With HISS, we obtain for orthorhombic Sc2GaP (#63) an electronic DOS in a window of about ±0.2 eV centered on the Fermi energy of 0.333 states/eV per atom. Calculations on monoclinic InBiS3 (#12) with HSE06+D3(BJ) yield a CBM effective mass of 0.35 mₑ. With DFT-PBEsol, we obtain for tetragonal ZnAlGaSe4 (#82) a static k value of 10.0. Calculations on tetragonal ordered InAs0.4Sb0.6 (#119) with DFT-PBEsol yield a volume per atom of 32.0 Å3/atom.